Calculated properties

| Formula | Space group | Case | Theory | Remark | Substitution energy E_sub [eV] |
|---|---|---|---|---|---|
| monoclinic InVO4 | C2/m | Hf substituting for In (site 2 of 2), 1 in 4 | vdW-DF2 | doubtful: it includes the strain energy of another functional's geometry | -5.5 |